{"formula": "ordered PtSe0.25S1.25Te0.5", "case": "two-dimensional (2D) nanosheet", "xc": "LDA", "remark": "doubtful: it includes the strain energy of another functional's geometry", "energy of mixing from Pt2Se3Te and Pt2S3Te as such sheets [meV/atom]": 8.813}